Calculated properties

1. RbBiO3 in Pm-3m, compare: structure: LDA against the same structure relaxed again energy in LDA above the lower structure in its try's report 64 meV per atom